First-principles data

When the reaction In (adatom) + Al (top layer) → In (top layer) + Al (adatom) (an adatom's exchange into the top layer) on clean (10-10)-oriented AlN surface (1.23 nm² cell) is calculated with HSE06-D3(BJ)//r²SCAN+rVV10 (remark: not checked against measurements), the energy barrier is 3.02 eV and the backward reaction barrier is 0.73 eV. When Ba5Al5Sn (space group P-6m2) (r2SCAN structure) is calculated with HSE06 + Boltzmann transport with a constant mean free path (remark: the same calculation in r2SCAN missed its lab check), the ordinary low-field Hall coefficient RH for B ∥ a at 295 K (negative for electrons) is 11.7 ×10⁻¹⁰ m³/C, the low-field ordinary Hall coefficient RH at 295 K for B ∥ c is -5.47 ×10⁻¹⁰ m³/C and the ordinary ⟨RH⟩ (295 K, B → 0, orientation average) is 5.96 ×10⁻¹⁰ m³/C. We ran r²SCAN+rVV10 on one Nb atom on a free-standing pristine MoTe2 monolayer with the trigonal prismatic 1H structure (remark: this method missed its lab check; the top is a crossing of two electronic states) and found that its energy at the penetration transition state, referenced to the free atom is -1.38 eV and its energy relative to bulk Nb at the transition state for passing through is 5.38 eV. When the gas-phase dissociation EtCOOH → CH2C(O)OH + CH3 (parent molecule: propionic acid) is calculated with ωB97M-V//ωB97X-D3(BJ) (remark: not checked against measurements), the bond dissociation energy at 0 K is 3.70 eV. When an In atom (neighbours O at 2.12, 2.14, 2.15 and 2.37 Å; nearest metal Zn at 3.15 Å; 3.22 Å from the defect) with the most spin in its sphere at an O vacancy holding one H (charge 0; as H on metal; the missing O was bonded to 1 In, 1 Ga and 1 Zn; nearest metals Zn at 1.8 Å, In at 2.4 Å, Ga at 2.8 Å, In at 3.2 Å and Zn at 3.4 Å) in low-density a-InGaZnO4 model with ρ = 5.53 g·cm⁻³ is calculated with r2SCAN (remark: not checked against measurements; a learned potential made the glass; it may ionize in a larger cell; this method's Ga and In couplings were 30 to 70% too small in two measured radicals; the isotropic part lacks core polarization; this form is never the stable one in HSE06), the ¹¹⁵In hyperfine tensor average (Axx + Ayy + Azz)/3 is 5581 MHz, the ¹¹⁵In hyperfine coupling tensor principal component (smallest in magnitude) is 5501 MHz, the principal value of A(¹¹⁵In) with the second-largest magnitude is 5504 MHz and the A_max(¹¹⁵In) (hyperfine principal value of largest magnitude) is 5737 MHz. We ran ωB97M-V//ωB97X-D3(BJ) on the gas-phase dissociative ionization e⁻ + GeH2MeCl → GeHMeCl + H⁺ + 2 e⁻ (remark: not checked against measurements) and found that its 0 K thermochemical limit for the reaction is 16.94 eV. We ran transition-state theory on r²SCAN+rVV10 on the reaction WCl5 → WCl4* + Cl* at a full inhibitor layer of acetylacetone (enol) (bound by Hacac → C5H7O2* + ½ H2; 2.7 per nm²) on clean tungsten (110) surface (1.48 nm² cell, gas at 10 Pa) (remark: not checked against measurements; from a constrained structure, not a true saddle; the adsorbed precursor is ionized, so this holds only at about one per cell; the top may be a constrained point on the way into the layer; with estimated vibrations) and found that its log10(ν / s⁻¹) of the reaction out of the adsorbed state at 400 °C is 13.0 and its log10 of the rate constant from the adsorbed state in s⁻¹ at 400 °C is 6.0. When gaseous Ta(NEt)I3⁺ (doublet, cation of: (ethylimido)triiodotantalum) is calculated with ωB97X-D3(BJ), the lowest Hirshfeld atomic spin density among the I atoms is 0.02 and the most positive spin population of an individual iodine atom from Hirshfeld analysis is 0.19. When the 180° DW on (010) in o-Hf0.964La0.018Ta0.018O2 (Pca21) (with the tetragonal pattern reversed and the polar layers in register, which is locally Pbca, one random arrangement of 168 sites) is calculated with r²SCAN+rVV10 (remark: not checked against measurements), the domain-wall energy is -30 mJ/m². When Ti2TlC (space group P63/mmc) (r2SCAN structure) is calculated with r2SCAN, the G/A (ballistic) across (0001) is 0.157 ×10¹⁵ S/m², the G/A (ballistic) across (10-10) is 0.445 ×10¹⁵ S/m², the G/A (ballistic) across (11-20) is 0.425 ×10¹⁵ S/m² and the G/A (ballistic) across (10-11) is 0.439 ×10¹⁵ S/m². We ran r2SCAN on a free-standing 0.63 nm thick (110) film of RuAl (space group Pm-3m) (3 atomic layers, with 7.9 Cl atoms/nm² adsorbed in an ordered layer on the top face, 300 K, current along [001]) (remark: not checked against measurements; magnetic here, unlike the bulk, perhaps spuriously; functionals differ widely on its moments; the adsorbed atoms are so close that they probably repel and overlap) and found that its ballistic electrical conductance per unit transverse length is 7.11 G₀/nm, its ballistic conductance per unit area is 0.871 ×10¹⁵ S/m², its bulk-normalized ballistic conductance per area is 0.687, its conductivity normalised by its bulk value at the same constant τ is 0.575, its majority-spin ballistic conductance fraction G_maj/(G_maj + G_min) is 51 % and its ballistic conductance relative to the clean film along the same crystal direction is 0.850. We ran RPBE on a single Cu adatom on Cu(111) with Au in a quarter of its top layer (remark: not checked against measurements; the added element's arrangement is assumed) and found that its hopping diffusion barrier E_hop along the lowest-barrier direction is 0.209 eV. We ran r²SCAN+rVV10 on ferroelectric orthorhombic (Pca2_1) Hf0.5Zr0.5O2(001) sandwiched between short-circuited Si-terminated CoSi2(001) electrodes (8 cation planes thick, ordered alloy, fluorite-type CoSi2 strained to fit the film, abrupt single-domain model, polarization counted from cubic fluorite, with 1 O removed for each outermost cation at its top interface, polarized away from the top interface) (remark: not checked against measurements; the electrode is strained by up to 5.1%) and found that its Pz(film center)/Pz(bulk) is 101 %. We ran r²SCAN ΔSCF on HSE06 geometries on an As atom (bonded to 1 As at 2.55 Å, 1 Ga at 2.59 Å and 1 In at 2.76 Å; 0.0 Å from the defect's centre; 0.9 Å into the In0.5Ga0.5As from the interface) at an As dangling bond (backed by one Al, one Ga and one In) (charge +1; 0.9 Å into the In0.5Ga0.5As from the interface) in a stack of Al2O3 on As-terminated In0.5Ga0.5As(001) (remark: atoms' shifts narrowly missed their lab check; one small model of the interface; the alloy is an ordered stand-in; atoms move off their sites; the defect has rebonded away from its first site) and found that its ΔEB(As 3d) relative to the same atom in the defect-free system is -0.02 eV. We ran HSE06 on host-network oxygen near the interface of a-InGa3Zn2O8 covered by a-HfO2 (1.4 Å into the amorphous InGa3Zn2O8 from interface 1, total charge +1, reaction: O-H → H on another O, sought towards the channel's middle) (remark: one path at one site in one model; not checked against measurements) and found that its forward energy barrier is 0.13 eV. When MgCu2 (space group Fd-3m) is calculated with RPBE (remark: not checked against measurements), the SF, summed over both spins is 35.8 Å⁻², the ⟨vF⟩ is 9.48 ×10⁵ m/s and the DOS at EF is 0.380 states/(eV atom). When the (-112) twin boundary in monoclinic ZrO2 is calculated with HSE06 (remark: from thin grains and few k-points, so it can be tenths of an eV off; the two grains' band edges are offset, which narrows the gap; a lower structure may exist; may depend on the cell's size), the calculated Eg is 5.10 eV, the highest occupied level minus bulk valence band maximum is 0.13 eV and the energy of the lowest empty state relative to the bulk conduction-band edge is 0.01 eV. When a NaCl-type MgO–BeO superlattice with (111) orientation (3 and 1 cation planes in turn, stress-free, space group C2/m, pseudocubic axes a ≤ b ≤ c) is calculated with PBEsol (remark: the same calculation in r2SCAN+rVV10 missed its lab check; the rock-salt cell is probably only metastable), the soft-mode frequency ωs in the a direction is 383 cm⁻¹, the soft phonon frequency for polarization along b is 167 cm⁻¹, the soft-mode frequency (E ∥ c) is 167 cm⁻¹, the soft-mode fraction of the ionic dielectric constant along a is 0.12, the proportion of the ionic dielectric response along b arising from the soft phonon is 0.10 and the Δε_soft/ε_ion along c is 0.10. We ran rev-vdW-DF2 on the reaction TaH3Cp2* → TaH2Cp2* + H* on Si-terminated TaSi2(10-12) (remark: this method missed its lab check; it probably has a faster way to split) and found that its Ea from the adsorbed reactant is 0.19 eV and its ETS − E(gas-phase reactant) is -1.19 eV. We ran r²SCAN ΔSCF on HSE06 geometries on a Hf atom (bonded to 5 O at 1.90 to 2.14 Å; 2.4 Å from the defect's centre; 0.6 Å into the amorphous HfO2 from the interface) at an O vacancy (charge +2; 2.7 Å into the amorphous HfO2 from the interface) in a stack of a-HfO2 on a-SiO2 (remark: atoms' shifts narrowly missed their lab check; one small model of the interface; includes a wider rearrangement of the stack; the frozen core made Hf's shifts 21% too large in test molecules) and found that its ΔEB(Hf 4f) relative to the same atom in the defect-free system is 0.68 eV. We ran ωB97M-V/SMD//B3LYP-D4 on the wet chemical oxidation of the Ge-Si bond in SiGe (cluster model Ge(SiH3)(OH)2-SiH3) by HO2⁻ in water (3 further explicit waters, etchant at 1 mol/L, multistep oxidation) (remark: this method missed its lab check) and found that its electronic complexation energy (reactant complex minus separated reactants) is -43.0 kJ/mol, its ΔE_elec of the first intermediate (adduct) vs. separated reactants is -56.3 kJ/mol, its electronic energy of the second transition state relative to the separated reactants (Si-O forms and Ge-O breaks) is -43.7 kJ/mol, its electronic energy of the second intermediate relative to the separated reactants (with the bond whole) is -66.5 kJ/mol, its electronic energy of TS3 (Ge-Si bond cleavage) relative to the separated reactants is -54.8 kJ/mol and its electronic energy of the third intermediate relative to the separated reactants (with the bond broken and nothing in its place) is -84.7 kJ/mol. We ran CCSD(T)//ωB97X-D3(BJ) on the electron-induced dipolar dissociation of gaseous MoO2ClI into Cl⁻ and MoO2I⁺ (remark: not checked against measurements; some of this molecule's thresholds have a large triples correction) and found that its 0 K thermochemical limit for the reaction is 9.59 eV. When LaPd (space group Cmcm) ((111) top surface, current in that plane and perpendicular to [1-10], single crystal with fully diffuse surfaces) is calculated with r²SCAN + a Boltzmann size-effect model (remark: not checked against measurements; its bulk resistivity comes from a calculation that missed its lab check), the resistivity of a 5 nm wide square wire at 295 K is 42.6 μΩ·cm, the resistivity of a 10 nm wide square wire at 295 K is 30.9 μΩ·cm and the resistivity of a 20 nm wide square wire at 295 K is 25.1 μΩ·cm. We ran LC-ωPBE-D3(BJ)/SMD//B3LYP-D4 on the aqueous cleavage of the Si-Ge bond of SiF3-GeH3 (a cluster model of SiGe) by HF (3 further explicit waters, etchant at 1 mol/L, associative path) (remark: this method missed its lab check; a lower path may exist; ωB97M-V's barriers for Ge and SiGe are far above those from measured etch rates) and found that its Gibbs free energy barrier at 25 °C (largest rise from the reactants or any preceding minimum) is 108.8 kJ/mol and its log10 of the per-bond transition state theory rate in s⁻¹ at 25 °C in 1 M etchant is -6.3. When LiRhAl2 (space group Fm-3m) is calculated with r²SCAN+SOC (remark: not checked against measurements), the G/A (ballistic) across (001) is 0.891 ×10¹⁵ S/m², the G/A (ballistic) across (110) is 0.880 ×10¹⁵ S/m², the G/A (ballistic) across (111) is 0.894 ×10¹⁵ S/m² and the ballistic conductance per area, mean over all planes is 0.890 ×10¹⁵ S/m². We ran r²SCAN-D4//ωB97X-D3(BJ) on the product complex of the gas-phase reaction Ru(dmpd)2 + Si(NH2)4 → Ru(NHSi(NH2)3)(dmpd) + Hdmpd (singlet; second reactant: a molecular model of an amino group; surface modeled: silicon nitride; Hdmpd: 2,4-dimethyl-1,3-pentadiene, dmpd: 2,4-dimethylpentadienyl) (remark: not checked against measurements) and found that its enthalpy minus the summed enthalpies of the isolated reactants, all at 298 K is 54.1 kJ/mol. When the electron-induced dipolar dissociation of gaseous Ti(O)H into H⁻ and TiO⁺ is calculated with ωB97M-V//ωB97X-D3(BJ) (remark: not checked against measurements), the 0 K thermochemical limit for the reaction is 8.67 eV. We ran RPBE ΔSCF on r²SCAN+rVV10 geometries on a C atom (in C8H24N4Ta; bonded to 3 H and N; one of 8 alike) of the adsorbed product of the step Ta(NMe2)5 → Ta(NMe2)4* + NMe2* on bare Mo(110) (coverage 0.89 per nm²) (remark: not checked against measurements; the product may have lower forms; the hole is probably overscreened in this small cell; a charge-transfer final state, so the main line may lie higher) and found that its C 1s XPS chemical shift vs. C bonded to 3 H and N in gas-phase Ta[N(CH3)2]5 (adsorbate-free surface work function added) is 0.34 eV. When the reaction [CHO2]* + MoO2Cl2 → Cl* + [CHO2]MoO2Cl at a full inhibitor layer of HCOOH (bound by HCOOH + OH* → CHO2* + H2O; 4.1 per nm²) on amorphous SiO2 with 4.1 OH per nm² (1.45 nm² cell) is calculated with optB88-vdW//r²SCAN+rVV10 (remark: not checked against measurements; an unconfirmed saddle; one patch of a glass that a learned potential made; the slab has a lower form), the energy of the transition state with respect to the separated reactants is 0.81 eV and the energy barrier with respect to the adsorbed state is 1.78 eV. When an O atom (bonded to 2 In and 2 Zn; 2.86 Å from the defect) at an O vacancy (charge +2; the missing O was bonded to 3 In and 1 Zn; nearest metals In at 2.3 Å, Zn at 2.5 Å, In at 2.7 Å, In at 3.2 Å and In at 3.3 Å) in amorphous InZnO_x (In/Zn = 1/2) is calculated with HSE06 on r²SCAN geometries (remark: such values missed their lab check; a learned potential made the glass), the ¹⁷O quadrupole coupling C_Q (eQV_zz/h) is 3.28 MHz. We ran PBE0-D3(BJ)//ωB97X-D3(BJ) on the electron-induced dipolar dissociation of gaseous RuCl2Br2 into Cl⁻ and RuClBr2⁺ (remark: not checked against measurements; a ground state's spin is unsure) and found that its 0 K thermochemical limit for the reaction is 8.13 eV. When YAg2 (space group I4/mmm) (r2SCAN structure) is calculated with r2SCAN, the resistivity–mean free path product for transport along a, constant-λ approximation is 16.1 ×10⁻¹⁶ Ω m², the product of bulk resistivity and electron mean free path for current along c, with constant mean free path is 17.6 ×10⁻¹⁶ Ω m² and the product of bulk resistivity and electron mean free path ρ0λ (constant λ, conductivity averaged over directions) is 16.6 ×10⁻¹⁶ Ω m².